Computed values

With r²SCAN, we obtain for the (103) Sc2HfN3 surface (#71) a surface energy of 1.53 J/m².